{"formula": "amorphous InGaZnO4", "case": "O atom (of a hydroxyl; neighbours Ga at 1.86 Å (which has 5 O), In at 2.17 Å (6 O); H at 1.035 Å; 1.03 Å from the defect) at interstitial H (charge +1; as a hydroxyl; nearest metals Ga at 2.3 Å, Zn at 2.6 Å, In at 2.8 Å, In at 2.9 Å and In at 3.0 Å), 1 eV broadening, energy scale calibrated to ZnO's measured peak", "xc": "r²SCAN with half a core hole", "remark": "such values missed their lab check; a learned potential made the glass; includes a lasting rearrangement of the glass", "O K-edge onset energy (σ = 0.25 Mb) [eV]": 533.15, "spectral centroid Ec of the oxygen K-edge absorption in the range 528 to 548 eV [eV]": 540.30, "energy position of peak 1 of 2 in the O K-edge X-ray absorption near-edge structure [eV]": 538.8, "energy of the 2nd of 2 maxima in the oxygen K-edge X-ray absorption spectrum [eV]": 541.5}